Calculated properties

orthorhombic YVO₃, (100) slab by r2SCAN+rVV10 -> surface energy 1.74 J/m²
Ag₂HgSiTe₄ (space group I4̄2m, tetragonal) by HSE -> calculated band gap 0.64 eV
chalcopyrite MgSiP₂ (space group I4̄2d, tetragonal) by r2SCANh -> calculated least direct gap 2.08 eV, density 2.29 g/cm³, energy above competing phases -78 meV/atom [experiment: band gap 2.03 eV (chalcopyrite), density 2.296 g/cm³ (chalcopyrite, X-ray)]
rhombohedral BiFeO₃ (space group R3c, rhombohedral) by a switching path (energies and Berry phases in r2SCAN+U) -> ideal switching field 11.6 MV/cm
tau-MnAl (space group P4/mmm) by r²SCAN -> density 4.90 g/cm³, energy above competing phases -66 meV/atom, cohesive energy 3.74 eV/atom, states at Fermi level 0.36 per eV per atom [experiment: MnAl (τ (L1_0), P4/mmm): density 5.2 g/cm³]
gamma-MoC (space group P-6m2) by r²SCAN -> volume 10.3 Å³ per atom
Ca3Ga3N5 (space group P-1) by r²SCAN -> volume 13.8 Å³ per atom
MnCoP₂ (space group Pmn2₁, orthorhombic) by r²SCAN -> formation energy -0.51 eV per atom